Computed values

* amorphous In-Ga-Zn-O (In:Ga:Zn = 2:3:1), O atom (neighbours Ga at 1.94 Å (which has 6 O), Ga at 1.97 Å (5 O), In at 2.06 Å (5 O); 2.81 Å from the defect) at an O vacancy (charge 0; the missing O was bonded to 2 In and 1 Ga; nearest metals In at 2.2 Å, In at 2.3 Å, Ga at 2.9 Å, In at 3.0 Å and Zn at 3.4 Å): LAK with a full core hole on r2SCAN geometries (remark: such values missed their lab check; a learned potential made the glass; it may ionize in a larger cell) shift of the onset of the O K-edge absorption (relative to the same atom without the defect) -0.97 eV, shift of the centroid of the O K-edge absorption (relative to the same atom without the defect) -0.08 eV
* amorphous InGaZnO4 with a low mass density of 5.24 g cm⁻³, O atom (of a hydroxyl; neighbours Ga at 1.96 Å (which has 4 O), Zn at 2.04 Å (5 O), In at 2.52 Å (6 O); H at 0.984 Å; 0.98 Å from the defect) at interstitial H (charge +1; as a hydroxyl; nearest metals Ga at 2.4 Å, Zn at 2.5 Å, In at 2.9 Å, Zn at 2.9 Å and Zn at 3.0 Å): LAK with a full core hole on r2SCAN geometries (remark: such values missed their lab check; a learned potential made the glass; includes a lasting rearrangement of the glass) shift of the onset of the O K-edge absorption (relative to the same atom without the defect) 1.85 eV, shift of the centroid of the O K-edge absorption (relative to the same atom without the defect) 0.78 eV
* amorphous In-Ga-Zn-O (In:Ga:Zn = 3:2:1), O atom (neighbours Ga at 1.79 Å (which has 4 O), Zn at 1.99 Å (5 O), In at 2.17 Å (6 O); 3.92 Å from the defect) at an O vacancy (charge 0; the missing O was bonded to 2 In, 1 Ga and 1 Zn; nearest metals In at 1.7 Å, Ga at 1.8 Å, Zn at 2.2 Å, In at 2.4 Å and In at 3.4 Å): LAK with a full core hole on r2SCAN geometries (remark: such values missed their lab check; a learned potential made the glass) shift of the onset of the O K-edge absorption (relative to the same atom without the defect) -0.41 eV, shift of the centroid of the O K-edge absorption (relative to the same atom without the defect) 0.13 eV